Calculated properties

Crystal	Symmetry	Functional	Frequency of the lowest Γ-point optical mode (negative values denote imaginary frequencies) [cm^-1]
TiRhAs	F-43m, no. 216	SevenNet-0 (machine-learned potential)	151.4